Simulation summary

Within PBEsol ΔSCF on HSE06 geometries, an O atom (bonded to 3 Hf at 2.02 to 2.09 Å; 2.9 Å from the defect's centre; 3.2 Å into the monoclinic HfO2 from the interface) at an O vacancy with added 2 H (charge -2; 1.2 Å into the monoclinic HfO2 from the interface) in a stack of monoclinic HfO2(001) on amorphous SiO2 (remark: atoms' shifts narrowly missed their lab check; one small model of the interface) is found to have an O 1s core-level shift (CLS) referenced to the mean binding energy within the m-HfO2 in the absence of the defect of -0.38 eV, an initial-state contribution to the O 1s core-level shift relative to the average line inside defect-free monoclinic HfO2 of -0.33 eV and a final-state (screening) contribution to the O 1s binding-energy shift with respect to the mean peak position inside the monoclinic HfO2 without the defect of -0.05 eV. Within r2SCAN with a full core hole, an O atom (neighbours Ga at 1.84 Å (which has 4 O), Zn at 1.88 Å (3 O), In at 2.15 Å (5 O); 2.98 Å from the defect) at an O vacancy (charge +2; the missing O was bonded to 1 In, 1 Ga and 1 Zn; nearest metals In at 2.2 Å, Zn at 2.2 Å, Ga at 2.8 Å, Zn at 3.1 Å and In at 3.5 Å) in amorphous InGaZnO4 of low density (5.24 g/cm³) (1 eV broadening, energy scale calibrated to ZnO's measured peak) (remark: not checked against measurements; a learned potential made the glass; includes a lasting rearrangement of the glass) is found to have an O K-edge absorption cross section at the 1st of 4 peaks of 1.11 Mb, an O K-edge XAS intensity at the top of peak 2 of 4 (as a cross section) of 0.77 Mb, an O K-edge XAS peak height (absolute cross section, 3rd of 4 peaks) of 0.53 Mb and an O K-edge absorption cross section at the 4th of 4 peaks of 0.47 Mb. A surface O atom (bonded to Si; accepting an H bond from N, accepting an H bond from O; 0.4 Å below the adsorbate-free surface's top heavy atom) beside reacted Al(NMe2)3 (turned into C6H20AlN3 (with H2 from the slab, on O)) on amorphous SiO2 bearing 4.1 OH groups per square nanometer (adsorbed at an areal density of 0.69/nm²) was studied in r2SCAN+rVV10 (remark: one small patch, and a learned potential made the glass; the surface is metastable, as it has a lower form; other products may be lower), where its O-Si bond distance equals 1.58 Å, its H-to-acceptor distance in the hydrogen bond received from oxygen equals 1.62 Å and its H-to-acceptor distance in the hydrogen bond received from nitrogen equals 1.60 Å. Within HSE06 on r2SCAN+rVV10 geometries, Ge-substituted Pca2₁ ZrO2, 6.25% of cation sites ((001) film, equibiaxial strain -1%, one SQS realization (Zr30Ge2O64), lowest unconstrained path found for polarization switching in 32 f.u.) (remark: not checked against measurements; the path passes a structure below both polar states) is found to have a transition-state energy for polarization switching, relative to the initial polar state of 5.2 meV per formula unit. Within optB88-vdW on rev-vdW-DF2 geometries, an ordered monolayer of the carboxylic acid C13H26O2 (R-COOH → RCOO* + ½ H2, R = dodecyl) on bare Ta(110) (3.72 molecules per nm², 2 per cell) (remark: this kind of calculation missed its lab check; such changes were mostly too negative; noisy by about 0.05 eV; a carboxylate has bent over, and binds through its carbon too) is found to have a ΔWF upon coating of -1.32 eV. [Fe(C2H2N3)(H2O)5]+ in water (octahedral, quintet, ligand bound by 1 ring N; ligand, in any protonation state: 1,2,4-triazole) was studied in ωB97M-V/SMD//B3LYP-D4 with no outer waters, where its IAO partial charge of Fe equals 1.42 e, its intrinsic atomic orbital charge on the 1,2,4-triazole ligand equals -0.76 e, its IAO group charge averaged over the water ligands equals 0.07 e, its IAO charge on the most positive H equals 0.434 e and its spin population ρs(Fe) equals 3.79. Within r2SCAN+rVV10, an inhibitor layer of pyridine (bound by pyridine → C5H4N* + ½ H2) on pristine Mo(110) (surface cell area 1.54 nm², 0.7 molecules nm⁻²) is found to have a van der Waals footprint of the molecules as a fraction of the surface area of 0.21, a maximum opening diameter of 8.8 Å and a mean molecular height above the surface, measured to the topmost atom of 2.9 Å. Within ωB97M-V//r2SCAN+rVV10, F2 adsorbate on monoclinic HfO2(001) bearing 7.6 bridging F per nm² from fluorination (coverage 0.95 per nm², reacted: split into 2 × F (on Hf), 1 F-F bond opened) (remark: not checked against measurements; one of several forms of this termination; the surface is metastable, as it has a lower form; other products may be lower) is found to have an E_ads for reactive adsorption from the gas phase (negative if exothermic) of -3.41 eV.